Calculated properties

At the Stillinger-Weber (force field) level, trigonal Zn₂SSe (P3m1, trigonal) (+1.5% strain applied along the [112̄0] axis) shows an energy relative to the unstrained cell of 1.229 meV/atom and a uniaxial stress, positive in tension of 1.245 GPa.

According to PBEsol, Cs2NaInCl6 (Fm-3m) (-0.8% biaxial strain in the (001) plane) has an energy relative to the unstrained cell of 0.743 meV/atom and a mean in-plane stress, positive in tension of -0.414 GPa.

At the non-SCC DFTB (tight binding) level, orthorhombic SiO₂ (Ima2, orthorhombic) (+1.6% (001) biaxial strain, out-of-plane dimension fixed) shows an energy relative to the unstrained cell of 3.774 meV/atom and a mean in-plane stress, positive in tension of 2.256 GPa.

At the SevenNet-l3i5 (machine-learned potential) level, trigonal Ti₂HfCN₂ (P3m1, trigonal) (-1% biaxial strain parallel to (0001)) shows an energy relative to the unstrained cell of 3.117 meV/atom and a mean in-plane stress, positive in tension of -4.747 GPa.